Q: What does MACE-MPA-0 (machine-learned potential) give for RbNaOsO4 in I-4?
A: The volume is 22 Å³ per atom.

Q: What does DSH give for Al4GeO8 in C2/m (+2% axial strain along [100] at fixed cross-section)?
A: The calculated band gap is 7.9 eV.

Task: estimate the r2SCAN+rVV10 result for YPt2Si2 (yttrium platinum silicide) in I4/mmm.
Answer: volume 17 Å³ per atom

Q: What does DFT (r2SCAN) give for In4NPAs2 in Amm2?
A: The energy of formation is -0.2 eV per atom.